Calculated properties

At the r²SCAN level, one added water molecule (whole or as two hydroxyls) in amorphous In-Ga-Zn oxide (In:Ga:Zn = 1:2:1) (charge 0, as two hydroxyls, with O bonded to Ga at 1.88 Å, In at 2.18 Å, and O bonded to Ga at 1.90 Å, In at 2.33 Å) (remark: a learned potential made the glass) shows a highest harmonic frequency from a partial Hessian of the defect atoms only of 3554 cm⁻¹ and a ⟨q_Bader⟩ of those O atoms of -1.29 e. According to r²SCAN, one added water molecule (whole or as two hydroxyls) in amorphous In-Ga oxide (In:Ga = 1:1) (charge 0, as two hydroxyls, with O bonded to Ga at 1.87 Å, In at 2.08 Å, and O bonded to Ga at 2.03 Å, In at 2.17 Å) (remark: a learned potential made the glass) has a highest harmonic frequency from a partial Hessian of the defect atoms only of 3744 cm⁻¹ and a ⟨q_Bader⟩ of those O atoms of -1.29 e. At the r²SCAN level, the F_O defect in a-In-Ga-O (In/Ga = 1/5) (charge state +1, fluoride ion, F–Ga bond lengths 1.89 and 2.20 Å) (remark: a learned potential made the glass) shows a highest harmonic frequency from a partial Hessian of the defect atoms only of 424 cm⁻¹ and a Bader charge on that F atom of -0.80 e. According to r²SCAN, an H2O impurity (one molecule, intact or as two OH) in amorphous 2:1:3 In-Ga-Zn oxide (charge 0, as two hydroxyls, with O bonded to Zn at 2.03 Å, Zn at 2.23 Å, In at 2.27 Å, and O bonded to Ga at 1.89 Å, Zn at 1.99 Å, Zn at 2.20 Å) (remark: a learned potential made the glass) has a highest harmonic frequency from a partial Hessian of the defect atoms only of 3591 cm⁻¹ and a ⟨q_Bader⟩ of those O atoms of -1.29 e.